Calculated properties

formula	symmetry	functional	DOS within ~0.2 eV of EF [states/eV per atom]
TaPd8	#139	DFT (LDA)	0.771